HSE predicts that Mg-site Fe in MgO (charge -1, spin 3/2, about D2h symmetry, nucleus: O with 5 Mg at 2.01 to 2.09 Å and 1 Fe at 2.22 Å, 2.22 Å from the atom with the most spin, mean of 2 alike) has a ¹⁷O principal hyperfine coupling constant (smallest in magnitude) of -7.88 MHz, an intermediate-magnitude principal value of the ¹⁷O hyperfine tensor of -9.97 MHz, a largest-magnitude principal value of the ¹⁷O hyperfine tensor of -13.1 MHz and a core-polarization contribution to the ¹⁷O isotropic hyperfine coupling constant of 0.84 MHz. HSE gives Zr-site Cr in monoclinic ZrO2 in P21/c, no. 14 (charge -2, spin 2, about C1 symmetry, nucleus: O with 3 Zr at 2.07 to 2.16 Å, 2.78 Å from the atom with the most spin) a ¹⁷O principal hyperfine coupling constant (smallest in magnitude) of -3.62 MHz, an intermediate-magnitude principal value of the ¹⁷O hyperfine tensor of -3.63 MHz, a largest-magnitude principal value of the ¹⁷O hyperfine tensor of -5.80 MHz and a core-polarization contribution to the ¹⁷O isotropic hyperfine coupling constant of 0.23 MHz. HSE gives Si-site P adjacent to Hf-site Ti in zircon-type HfSiO4 (charge 0, spin 1/2, about C2v symmetry, nucleus: O with 1 Si at 1.62 Å, 1 Hf at 2.10 Å and 1 Ti at 2.14 Å, 2.14 Å from the atom with the most spin, mean of 2 alike) a ¹⁷O principal hyperfine coupling constant (smallest in magnitude) of -1.32 MHz, an intermediate-magnitude principal value of the ¹⁷O hyperfine tensor of 3.04 MHz, a largest-magnitude principal value of the ¹⁷O hyperfine tensor of 4.12 MHz and a core-polarization contribution to the ¹⁷O isotropic hyperfine coupling constant of 0.11 MHz. HSE predicts that Hf-site Cr in HfZrO4 in Pc, no. 7 (polar orthorhombic phase, Hf and Zr in alternate (001) planes, charge -1, spin 3/2, about C1 symmetry, nucleus: O with 1 Cr at 2.10 Å, 2 Zr at 2.13 to 2.30 Å and 1 Hf at 2.24 Å, 2.1 Å from the atom with the most spin) has a ¹⁷O principal hyperfine coupling constant (smallest in magnitude) of 1.43 MHz, an intermediate-magnitude principal value of the ¹⁷O hyperfine tensor of 1.70 MHz, a largest-magnitude principal value of the ¹⁷O hyperfine tensor of 4.39 MHz and a core-polarization contribution to the ¹⁷O isotropic hyperfine coupling constant of -0.44 MHz. HSE gives Hf-site Nb adjacent to the H interstitial in baddeleyite-type HfO2 (charge +1, spin 1/2, about C1 symmetry, nucleus: O with 1 Nb at 2.09 Å and 3 Hf at 2.15 to 2.25 Å, 2.09 Å from the atom with the most spin) a ¹⁷O principal hyperfine coupling constant (smallest in magnitude) of 5.10 MHz, an intermediate-magnitude principal value of the ¹⁷O hyperfine tensor of 6.78 MHz, a largest-magnitude principal value of the ¹⁷O hyperfine tensor of -13.5 MHz and a core-polarization contribution to the ¹⁷O isotropic hyperfine coupling constant of 3.47 MHz. HSE predicts that Al-site Ta in α-Al2O3 in R-3c, no. 167 (charge 0, spin 1, about C3 symmetry, nucleus: O with 4 Al at 1.86 to 2.00 Å, 3.22 Å from the atom with the most spin, mean of 3 alike) has a ¹⁷O principal hyperfine coupling constant (smallest in magnitude) of -0.61 MHz, an intermediate-magnitude principal value of the ¹⁷O hyperfine tensor of -0.77 MHz, a largest-magnitude principal value of the ¹⁷O hyperfine tensor of -2.32 MHz and a core-polarization contribution to the ¹⁷O isotropic hyperfine coupling constant of 0.23 MHz. HSE predicts that Ge-site Y adjacent to an O monovacancy in quartz-type GeO2 (charge 0, spin 1/2, about C1 symmetry, nucleus: O with 2 Ge at 1.72 to 1.76 Å, 5.28 Å from the atom with the most spin) (remark: this charge is never the stable one) has a ¹⁷O principal hyperfine coupling constant (smallest in magnitude) of -1.58 MHz, an intermediate-magnitude principal value of the ¹⁷O hyperfine tensor of -1.66 MHz, a largest-magnitude principal value of the ¹⁷O hyperfine tensor of -4.43 MHz and a core-polarization contribution to the ¹⁷O isotropic hyperfine coupling constant of 0.69 MHz. HSE gives F on O's site next to Sr on La's site in hexagonal La2O3 in P-3m1 (charge +1, spin 1/2, on the O site with 6 La at a mean 2.73 Å, about C1 symmetry, nucleus: O with 3 La at 2.34 to 2.49 Å and 1 Sr at 2.43 Å, 3.06 Å from the atom with the most spin) (remark: a lower, rearranged state exists) a ¹⁷O principal hyperfine coupling constant (smallest in magnitude) of 2.36 MHz, an intermediate-magnitude principal value of the ¹⁷O hyperfine tensor of 2.48 MHz, a largest-magnitude principal value of the ¹⁷O hyperfine tensor of -22.4 MHz and a core-polarization contribution to the ¹⁷O isotropic hyperfine coupling constant of 7.10 MHz. HSE gives Si-site P adjacent to Zr-site Y in ZrSiO4 in I41/amd, no. 141 (charge +1, spin 1/2, about Cs symmetry, nucleus: O with 1 Si at 1.60 Å and 2 Zr at 2.15 to 2.30 Å, 2.67 Å from the atom with the most spin, mean of 2 alike) a ¹⁷O principal hyperfine coupling constant (smallest in magnitude) of 6.59 MHz, an intermediate-magnitude principal value of the ¹⁷O hyperfine tensor of 6.83 MHz, a largest-magnitude principal value of the ¹⁷O hyperfine tensor of -22.6 MHz and a core-polarization contribution to the ¹⁷O isotropic hyperfine coupling constant of 8.05 MHz. HSE predicts that Zn-site Tc in ZnO (charge +3, spin 1, about C3v symmetry, nucleus: O with 1 Tc at 1.98 Å and 3 Zn at 2.09 Å, 1.98 Å from the atom with the most spin) has a ¹⁷O principal hyperfine coupling constant (smallest in magnitude) of 6.58 MHz, an intermediate-magnitude principal value of the ¹⁷O hyperfine tensor of -8.33 MHz, a largest-magnitude principal value of the ¹⁷O hyperfine tensor of -8.33 MHz and a core-polarization contribution to the ¹⁷O isotropic hyperfine coupling constant of 6.52 MHz. HSE gives Ga-site Fe adjacent to O-site S in β-Ga2O3 in C2/m, no. 12 (charge 0, spin 5/2, on the O site with 3 Ga at a mean 1.91 Å and the Ga site with 6 O at a mean 2.00 Å, about C1 symmetry, nucleus: O with 2 Ga at 1.84 Å and 1 Fe at 1.94 Å, 1.94 Å from the atom with the most spin) a ¹⁷O principal hyperfine coupling constant (smallest in magnitude) of -12.9 MHz, an intermediate-magnitude principal value of the ¹⁷O hyperfine tensor of -16.1 MHz, a largest-magnitude principal value of the ¹⁷O hyperfine tensor of -19.6 MHz and a core-polarization contribution to the ¹⁷O isotropic hyperfine coupling constant of 2.98 MHz. HSE predicts that Ti-site Tc in tetragonal SrTiO3 (charge 0, spin 3/2, about C1 symmetry, nucleus: O with 1 Tc at 1.97 Å, 1 Ti at 1.99 Å and 3 Sr at 2.65 to 2.77 Å, 1.97 Å from the atom with the most spin) (remark: some of the distortion may be the host's own) has a ¹⁷O principal hyperfine coupling constant (smallest in magnitude) of -3.32 MHz, an intermediate-magnitude principal value of the ¹⁷O hyperfine tensor of -4.00 MHz, a largest-magnitude principal value of the ¹⁷O hyperfine tensor of 5.40 MHz and a core-polarization contribution to the ¹⁷O isotropic hyperfine coupling constant of 3.83 MHz.